Formula & Case & Functional & Remark & Oxygen K-edge XAS onset (0.25 Mb cross-section threshold) [eV] & Centre of gravity of the oxygen K-edge X-ray absorption spectrum over 528–548 eV [eV] & Position of the 1st of 3 absorption peaks at the O K edge [eV] & Energy of the 2nd of 3 peaks in the O K-edge XANES [eV] & O K-edge XANES peak position (peak 3 of 3) [eV] \\
\hline
low-density a-InGaZnO4 model with ρ = 5.53 g·cm⁻³ & O atom (neighbours Ga at 1.83 Å (which has 4 O), Ga at 1.87 Å (3 O), Zn at 1.90 Å (4 O); 3.48 Å from the defect) at an O vacancy (charge 0; the missing O was bonded to 3 In and 1 Ga; nearest metals In at 1.5 Å, Ga at 1.8 Å, In at 2.6 Å, In at 2.7 Å and Ga at 3.2 Å), broadened by 1 eV, energy scale aligned to the experimental peak of ZnO & r2SCAN with a full core hole & such values missed their lab check; a learned potential made the glass; includes a lasting rearrangement of the glass & 532.47 & 539.03 & 536.1 & 537.7 & 544.0 \\